Computed values

We ran TPSS on a neutral vacant K site (Va_K) in K2As2SnS6 (P-3) (simulation box of 33 atoms) (remark: doubtful: the moment doesn't fit the electron count, so bands are partly filled on this k-mesh) and found that its net magnetic moment of the simulation cell (spin only) is 0.834 μ_B and its maximum site-projected spin moment is 0.038 μ_B.
We ran HSE06@PBE on a 2D form of In5GaSe6 (Cm) (N = 2 layers) (remark: doubtful) and found that its conduction band minimum below the vacuum level is 4.32 eV.